δ-Ni2Al3 [#164], (0001) facet, without spin polarization
functional: r2SCAN
E_surf: 1.86 J/m²

trigonal Ni2ZnAl2 [#164], (0001) facet, without spin polarization
functional: r2SCAN
E_surf: 1.79 J/m²